Calculations on an ordered monolayer of the amine C8H19N (R-NH2 → RNH2*, R = octyl) on clean Cu(111) single-crystal surface (5.21 molecules per nm², 2 per cell) with rev-vdW-DF2 (remark: this kind of calculation missed its lab check; such changes were mostly too negative; not every molecule is bonded to the surface) yield a work function shift relative to the uncoated surface of -1.97 eV.
With r2SCAN+rVV10 on rev-vdW-DF2 geometries, we obtain for an ordered monolayer of the thiol C12H23F3S (R-SH → RS* + ½ H2, R = 12,12,12-trifluorododecyl) on bare W(110) (4.72 molecules per nm², 1 per cell) (remark: this kind of calculation missed its lab check; such changes were mostly too negative) a work function shift relative to the uncoated surface of -0.91 eV.
Calculations on an ordered monolayer of the carboxylic acid C3H6O2 (R-COOH → RCOO* + H*, R = ethyl, H* on a surface anion) on clean alpha-Al2O3 (0001) (2.56 molecules per nm², 1 per cell) with BEEF-vdW on rev-vdW-DF2 geometries (remark: this kind of calculation missed its lab check; such changes were mostly too negative) yield a work function change upon coating (vacuum level shift, no band bending) of -0.40 eV.